{"compound": "HCOO(ads) → CO₂(ads) + H(ads) on the Ru(0001) surface", "method": "harmonic transition-state theory on r2SCAN+rVV10//rev-vdW-DF2", "remark": "the same calculation in rev-vdW-DF2 missed its lab check on barriers", "log10(kf/s⁻¹) at 200 °C": 7.5, "log10(kf/s⁻¹) at 300 °C": 8.4, "log10(kf/s⁻¹) at 400 °C": 9.1, "log10 of the site-normalized backward rate constant in s⁻¹ at unit coverages, 300 °C": 8.3}
{"compound": "CH₂OH(ads) → CHOH(ads) + H(ads) on the Mo(111) surface", "method": "harmonic transition-state theory on RPBE//rev-vdW-DF2", "log10(kf/s⁻¹) at 200 °C": 7.3, "log10(kf/s⁻¹) at 300 °C": 8.3, "log10(kf/s⁻¹) at 400 °C": 9.0, "log10 of the site-normalized backward rate constant in s⁻¹ at unit coverages, 300 °C": 7.0}